amorphous InGaZnO4 of low density (5.24 g/cm³), Zn atom (neighbours O at 1.93, 1.98 and 2.08 Å; H at 1.60 Å; nearest metal Ga at 2.94 Å; 1.6 Å from the defect) at interstitial H (charge -1; as H on metal; nearest metals Zn at 1.6 Å, Zn at 1.7 Å, Ga at 2.7 Å, Zn at 3.1 Å and In at 3.1 Å) by HSE06 on r²SCAN geometries (remark: such values missed their lab check; a learned potential made the glass; usually not the lowest form at this charge) => electric quadrupole interaction constant C_Q(⁶⁷Zn) 24.3 MHz, asymmetry ηQ of the quadrupole coupling tensor 0.58